Computed values

According to DFT-HSE06, a Sn–N defect pair (Sn_Si–N_i) in Si (in its lowest form at each charge) has a change in charged-state formation energy at EF = VBM, q = -1, hydrostatic ΔV/V = -1.5% of 123 meV, a change in charged-state formation energy at EF = VBM, q = -1, hydrostatic ΔV/V = +1.5% of -122 meV, a ΔEf at -2% biaxial strain in the (001) plane, lowest-energy defect orientation, q = -1, EF = E_VBM of -289 meV, a strain-induced shift in formation energy for the lowest-energy defect orientation, uniaxial stress along [110], -1% strain, q = -1, EF = E_VBM of -180 meV and a strain-induced shift in formation energy for the lowest-energy defect orientation, uniaxial stress along [110], +1% strain, q = -1, EF = E_VBM of -161 meV.

At the ωB97M-V//r2SCAN+rVV10 level, the ligand transfer F* + AlCl(CH3)2 → Cl* + AlF(CH3)2, which hands Cl to a top Si atom (originally bonded to 3 O and 1 F) on F-covered α-cristobalite SiO2(101), 4.9 F per nm² (1.63 nm² cell) (remark: not checked against measurements; the by-product is still bonded) shows an energy change from the separated reactants to the products as adsorbed, desorption not included of -0.04 eV and a desorption energy of the product molecule of 0.33 eV.

According to DFT-r2SCAN, a Ga–O defect pair (Ga_Al–O_N) in AlN (charge -1) has a net Bader charge of one aluminum atom located 2.0 Å from the centre of the defect of 2.40 e, a net Bader charge of one aluminum atom located 2.1 Å from the centre of the defect of 2.41 e, a net Bader charge of one aluminum atom located 2.3 Å from the centre of the defect of 2.42 e, a ⟨q_Bader⟩ over 2 N atoms at 2.8 Å from the defect centre of -2.25 e, a net Bader charge of one aluminum atom located 2.9 Å from the centre of the defect of 2.41 e and a net Bader charge of one nitrogen atom located 3.0 Å from the centre of the defect of -2.28 e.

At the DFT-r2SCAN level, C-site Co (Co_C) in NbC (space group Fm-3m) (rich limits set by the pure elements or spontaneous vacancies, ignoring other compounds) (remark: not checked against measurements) shows an E_sol(Co), Nb-rich, μ_Co = E_bulk(Co) of 2.73 eV and an E_sol(Co), C-rich, μ_Co = E_bulk(Co) of 2.79 eV.

According to r2SCAN + T-matrix, C-site Zr (Zr_C) in 4H-SiC (space group P63mc) (4H polytype, quasi-cubic (k) C site, charge +2, Zr relaxed off the site) (remark: not checked against measurements; the defect's scattering is probably a little low; a weak resonance can come from the cell's size) has a phonon-scattering resonance frequency f_res of 2.7 THz.

According to DFT-r2SCAN, (Gd, Ti)-codoped Hf0.5Zr0.5O2 in the antipolar Pbca structure (6.25% and 3.12% cation substitution, respectively, with compensating vacancies at 1.56% of O sites) (stress-free, one quasi-random Zr15Hf14Gd2TiO63 cell) (remark: not checked against measurements) has an energy referenced to the polar Pca21 structure of -6.8 meV per formula unit.

According to r2SCAN+rVV10//rev-vdW-DF2, the reaction RuO(EtCp)* → RuO* + (EtCp)* on Ru(10-15) (remark: this method puts whole depositions too far uphill) has a reaction energy for separately adsorbed reactants and products of -0.37 eV.

According to B2GP-PLYP-D3(BJ)//ωB97X-D3(BJ), the formation of the H2O⁺/NiCl2⁻ ion pair in electron collisions with free NiCl2(OH2) molecules (remark: not checked against measurements) has a thermodynamic energy threshold E_thr at 0 K of 9.84 eV.

At the DD-PBE0 level, O_i defect in amorphous In-Ga oxide, cation ratio In:Ga = 1:1 (at a site where it rests at charge 0 as a peroxide ion, with O bonded to Ga at 1.95 Å, and O bonded to Ga at 1.92 Å, Ga at 1.96 Å) (remark: a learned potential made the glass; not checked against measurements, and a related check on crystals missed; a single hole may be bound too weakly; one site in one model) shows an effective Hubbard correlation energy U of the defect of -0.17 eV.

According to ωB97M-V//ωB97X-D3(BJ), the gas-phase dissociation disilazane⁺ → SiH3NH⁺ (rearranged) + SiH3 (remark: not checked against measurements) has a reaction energy for dissociation at 0 K of 1.18 eV.

At the ωB97M-V//ωB97X-D3(BJ) level, the gas-phase dissociation AlCl3(PH3)⁺ (in loosely held pieces) → AlCl2(PH3) + Cl⁺ (remark: not checked against measurements; DFT may falsely share the charge between the ion's pieces) shows a reaction energy for dissociation at 0 K of 8.35 eV.

According to DFT (LDA), wurtzite AlN with Sc on 33.3% of the cation sites ((0001) film at -3% biaxial strain, one quasi-random Al32Sc16N48 cell) (remark: not checked against measurements) has a static dielectric constant in the c-plane, strain-clamped of 9.59 and an ε33^S (static) of 11.69.

At the ωB97M-V/C-PCM//B3LYP-D4 level, the aqueous cleavage of the Si-Si bond of SiH(SiH3)2-SiH3 (a cluster model of silicon) by H2F3⁻ (3 further explicit waters, etchant at 1 mol/L, associative path) (remark: this method missed its lab check) shows a Gibbs energy of activation at 25 °C taken as the largest increase from the reactants or any preceding minimum of 122.0 kJ mol⁻¹ and a log10 k (Eyring, per bond, k in s⁻¹, 25 °C, 1 M etchant) of -8.6.

According to r2SCAN with HSE06 band edges, Ga-site In (In_Ga) in CuAu-I Ga0.5Al0.5As (an ordered alloy) has an only thermodynamically stable charge state of 0.00 e.

According to RPBE + defect scattering theory, Si-site Sb (Sb_Si) in MoSi2 (space group I4/mmm) (remark: not checked against measurements; only the initial slope, as a whole at.% may add far less; may not be converged with the cell's size) has a Tr(Δρ0)/(3c) (c → 0) of 15.6 μΩ cm per at.%.

According to PBE0-D3(BJ)//ωB97X-D3(BJ), the gas-phase ion-pair dissociation e⁻ + NH2I → NH2⁺ + I⁻ + e⁻ (remark: not checked against measurements) has a thermodynamic energy threshold E_thr at 0 K of 9.93 eV.